First-principles data

Within PBEsol on HSE06 geometries, the Ga–Zn complex (Ga_{Al}–Zn_{Al}) in 2H-aluminium nitride (charge +1, spin 1, about Cs symmetry, nucleus: Al with 4 N at 1.87 to 1.90 Å, 3.75 Å from the atom with the most spin, mean of 2 alike) is found to have a ²⁷Al C_Q of 2.74 MHz and a Voronoi atomic spin population ρ of 0.002 electrons.